Computed values

With r²SCAN, we obtain for Mn8 Nb1 Ti3 (P3m1) a Ti-3d N(E<sub>F</sub>) per eV per Ti atom of 0.58, a Nb-4d N(E<sub>F</sub>) per eV per Nb atom of 0.72 and a Mn-3d N(E<sub>F</sub>) per eV per Mn atom of 0.34.